Calculated properties

Task: estimate the r²SCAN+rVV10 result for a rock-salt scandium phosphide(100) slab (Fm-3m, no. 225).
Answer: work function φ 4.47 eV

Task: estimate the DFT (PBEsol) result for a cobalt digermanide(311) slab (Cmce, no. 64) (no spin).
Answer: work function φ 4.66 eV

Q: What does r2SCAN meta-GGA give for the (01-12) surface of HgCd3Pb2 (R-3m)?
A: The work function φ is 3.95 eV.

Task: estimate the r2SCAN meta-GGA result for an AlNiTa₄(101) slab (P4/mcc, no. 124) (no spin).
Answer: work function φ 4.30 eV